Calculated properties

crystal & symmetry & system & method & result \\
\hline
TaNi$_{4}$Be & I4/mmm, No. 139 & - & DFT-r2SCAN & ΔH$_{f}$ -0.4 eV atom⁻¹ \\
Zr$_{2}$SnGe$_{2}$Te & Cmcm, No. 63 & - & DFT-r2SCAN & volume 22 Å³ per atom \\
Mn$_{2}$SnN$_{3}$ & Cmc2$_{1}$, No. 36 & - & DFT-r2SCAN & shear modulus μ 42 GPa; modulus of elasticity 115 GPa \\
AlTe (aluminium monotelluride) & P6$_{3}$/mmc, No. 194 & - & DFT-r2SCAN & ΔH$_{f}$ -0.5 eV atom⁻¹ \\
Ag$_{3}$Zn$_{2}$TaO$_{6}$ & C2/m, No. 12 & - & DFT-r2SCAN & mass density 7.78 g/cc; energy above the convex hull of competing phases 8 meV per atom; atomization energy per atom 4.55 eV atom⁻¹ \\
NiGeO$_{3}$ & R-3, No. 148 & - & DFT-HSE06 & magnetic moment 0.0 μ_B/atom \\
Sr$_{2}$La$_{6}$O$_{9}$ & R-3m, No. 166 & - & DFT-r2SCAN & ΔH$_{f}$ -3.2 eV atom⁻¹ \\
VNi$_{12}$CuZn$_{2}$ & I4/mmm, No. 139 & (110) surface plane & DFT-r2SCAN & surface energy γ 2.3 J/m2 \\